Computed values

formula & symmetry & system & method & remark & result \\
\hline
Cs3AuHCl & P21/m, monoclinic & - & r²SCAN+rVV10 & - & quadrupole coupling size (Cl) 0.315 MHz; highest NQR line (Cl) 0.162 MHz \\
TiNbAl2 & I-4m2 & - & r²SCAN & - & field gradient Vzz (Ti) -4.44 ×10²¹ V/m²; field gradient's asymmetry (Ti) 0.00; quadrupole coupling size (Ti) 26.5 MHz; highest NQR line (Ti) 5.69 MHz; field gradient Vzz (Nb) -11.2 ×10²¹ V/m²; field gradient's asymmetry (Nb) 0.00 \\
Y2RuRhGe2 & Pmc21, orthorhombic & - & r²SCAN & - & mean interband ε2 from 800 to 2500 nm 29 \\
Ni7SnP2 & I4/mmm, tetragonal & - & r²SCAN & - & mean Bader charge (Ni) 0.04 e; mean Bader charge (Sn) 0.51 e; mean Bader charge (P) -0.38 e \\
Ba2Co3F10 & C2/m & - & r²SCAN+U & - & calculated band gap 3.9 eV \\
Nb2MnPd9 & P4/mmm, tetragonal & - & r²SCAN & - & elastic constant (C11) 277 GPa; elastic constant (C12) 154 GPa; elastic constant (C13) 149 GPa; elastic constant (C33) 266 GPa; elastic constant (C44) 106 GPa; elastic constant (C66) 111 GPa \\
BaMg2Si2 & P21/m, monoclinic & - & r²SCAN & - & mean Bader charge (Ba) 1.17 e; mean Bader charge (Mg) 1.50 e; mean Bader charge (Si) -2.08 e \\
Mo5Cr4 & I4/mmm, tetragonal & - & r²SCAN & With all its spins parallel, the crystal lies 208 meV per spin above this order in r2SCAN, which is far less than in the model. So its spins don't follow the model, and none of these values can be relied on & mean spins with what they induce (Cr) 1.55 μB \\
BaIr4Sn6 & I-42m & 119Sn Mössbauer spectrum & r²SCAN & - & mean isomer shift against CaSnO3 or SnO2 1.81 mm/s \\
Ba2ZnPaO6 & Fm-3m, cubic & - & HSE & - & calculated gap of one spin 5.15 eV \\
SnSbS2Br & P21/m, monoclinic & - & r²SCAN+rVV10 & - & volume 30 Å³ per atom \\
RbBaUO4 & I4mm, tetragonal & - & HSE & - & calculated least direct gap 3.68 eV \\
LiPdO2 & P-1 & - & r²SCAN & - & nearest neighbours (Li–O) 1.89 Å; nearest neighbours (Pd–O) 2.02 Å \\
scheelite-type KTcO4 & - & - & r²SCAN shifted to the HSE06 gap & - & onset of direct absorption at 1 per μm 4.92 eV; calculated onset above band gap 0.14 eV; onset of direct absorption at 10 per μm 4.99 eV; direct absorption at 589 nm 0.00 per μm; efficiency of an ideal solar cell 0.5 μm thick by direct absorption 0.0 % \\
NiPd2Sn4 & C2/m & - & r²SCAN & - & colour CIELAB (L*) 83; colour CIELAB (a*) -1; colour CIELAB (b*) 1; colour CIELAB (C*) 1 \\
Fe(SeO4)Cl & P4/nmm, tetragonal & - & r²SCAN+U & - & net moment 0.0 μB per atom \\
C16H14FeN2O4S & P-1, triclinic & - & r²SCAN+rVV10 & - & electrons per atom (filled shells, N 2p) 3.6; band centre from the valence band top (filled shells, N 2p) -5.56 eV; electrons per atom (filled shells, H 1s) 0.6; band centre from the valence band top (filled shells, H 1s) -6.19 eV; electrons per atom (filled shells, Fe 3d) 6.8; band centre from the valence band top (filled shells, Fe 3d) -1.77 eV \\
La2FeGeO6 & P-1 & - & r²SCAN+U & - & Neel temperature 27 K; mean field temperature 37 K; Curie Weiss temperature -50 K; magnon bandwidth 5.8 meV; fastest magnon speed 3.4 km/s; slowest magnon speed 1.9 km/s \\
PdZr2Te4 & C2/m, monoclinic & - & r²SCAN+rVV10 & - & bulk modulus 61 GPa \\
Bi2CdCoO6 & P1, triclinic & - & r²SCAN+U & - & mean electron mass 0.89 electron masses \\
Ho3Cu4Sn4 & Immm & - & r²SCAN & - & field gradient Vzz (Cu) -1.83 ×10²¹ V/m²; field gradient's asymmetry (Cu) 0.70; quadrupole coupling size (Cu) 9.74 MHz; highest NQR line (Cu) 5.26 MHz \\
ThCuIn & F-43m, cubic & - & r²SCAN & - & electrons per atom (filled shells, In 5s) 1.2; band centre from the Fermi level (filled shells, In 5s) -5.46 eV; electrons per atom (filled shells, In 5p) 2.3; band centre from the Fermi level (filled shells, In 5p) -1.69 eV \\
CaLaPt10Sb2 & R-3 & - & r²SCAN & - & plasma frequency 2.50 eV; rms Fermi velocity 2.56 ×10⁵ m/s; resistivity times mean free path 22.6 ×10⁻¹⁶ Ω m²; lowest plasma frequency 2.31 eV; highest plasma frequency 2.86 eV; resistivity times mean free path along best axis 18.3 ×10⁻¹⁶ Ω m² \\
TlPO4 & Cmcm & - & r²SCAN & - & mean Bader basin volume (Tl) 15.2 Å³; mean Bader basin volume (P) 2.9 Å³; mean Bader basin volume (O) 15.1 Å³ \\
Sn(HF2)F3 & C2/c, monoclinic & - & HSE & - & calculated least direct gap 6.54 eV; calculated band gap with spin-orbit coupling 6.55 eV; calculated least direct gap with spin-orbit coupling 6.55 eV \\
YVSe4 & P-1, triclinic & - & r²SCAN+rVV10 & - & gap slope with pressure -50.3 meV/GPa; calculated gap slope with log volume 0.96 eV; calculated least direct gap slope with log volume 1.25 eV; hydrostatic bulk modulus 19.0 GPa \\
MnSe2O5 & C2/c, monoclinic & - & r²SCAN+U shifted to the HSE06 gap & - & refractive index at long wavelengths 1.94; electronic permittivity 3.76; refractive index at 589 nm 1.99; birefringence at long wavelengths 0.233; birefringence at 589 nm 0.266; Abbe number 25 \\
Cs4HfSe4 & I-42m, tetragonal & - & r²SCAN+rVV10 & - & hole mass (in the ab plane) 4.0 m_e; hole mass (along c) 2.1 m_e \\
KMnSbI6 & P312, trigonal & - & r²SCAN+U+rVV10 shifted to the HSE06 gap & - & onset of direct absorption at 1 per μm 3.05 eV; calculated onset above band gap 0.00 eV; onset of direct absorption at 10 per μm 3.14 eV; direct absorption at 589 nm 0.00 per μm; efficiency of an ideal solar cell 0.5 μm thick by direct absorption 4.0 % \\
BaAgSe2 & P4/nmm & - & r²SCAN+rVV10 & - & volume 26 Å³ per atom \\
HoPdGe & Imm2, orthorhombic & - & r²SCAN & - & states at the Fermi level per eV per atom of its element (Ho 5d) 0.41; states at the Fermi level per eV per atom of its element (Pd 4d) 0.20; states at the Fermi level per eV per atom of its element (Ge 4s) 0.016; states at the Fermi level per eV per atom of its element (Ge 4p) 0.38 \\
Ba2AgAu3Ge4 & P-4m2 & - & r²SCAN & - & states at the Fermi level 0.40 per eV per atom \\